Simulation summary

HSE06 predicts that a W-on-Ge substitution in zinc-blende GeSi (ordered model, neutral, 2 unpaired electrons) (remark: from a small supercell, whose images affect the defect strongly) has a diagonal element of the isotropic on-site force-constant matrix of W of 16.4 eV/Å².